The (210) surface of TiTaN2 (P4/mmm) was studied in r²SCAN, where its E_vac − EF equals 3.05 eV.
a tetragonal NiTiF8(001) slab (P-421m, No. 113) was studied in r2SCAN+rVV10, where its depth of the valence band maximum below the vacuum level in semilocal DFT equals 9.83 eV and its CBM depth below vacuum (semi-local functional) equals 8.38 eV.